First-principles data

* wurtzite AlN (P63mc), Si on Al's site next to a vacancy of Al, charge +1, spin 3/2, about C1 symmetry, nucleus: Al with 4 N at 1.87 to 1.92 Å, 5.05 Å from the atom with the most spin: PBEsol on HSE06 geometries (remark: the ground state is unsure; the isotropic part lacks core polarization) a_iso(²⁷Al) -8.66 MHz, ²⁷Al anisotropic hyperfine constant b (A∥ = a + 2b) 0.36 MHz